First-principles data

At the transition-state theory on ωB97M-V//r²SCAN+rVV10 level, the reaction O-[C6H15Si]* + MoO2Cl2 → O-MoOCl2(O[C6H15Si])* at a full inhibitor layer of butyl(dimethylamino)dimethylsilane (bound by SiMe2(nBu)(NMe2) + H* → SiC6H15* + C2H7N; 2.1 per nm²) on amorphous SiO2 with 4.1×10¹⁴ OH/cm² (1.45 nm² cell, gas at 10 Pa) (remark: not checked against measurements; one patch of a glass that a learned potential made; the product can fall back, so it assumes a further step that takes 1 s; the slab has a lower form; with estimated vibrations) shows a lg(r_net / s⁻¹) per site, competing pathways excluded, T = 250 °C of -13.8, a lg(r_net / s⁻¹) per site, competing pathways excluded, T = 400 °C of -10.9 and a lg(r_net / s⁻¹) per site, competing pathways excluded, T = 550 °C of -10.8.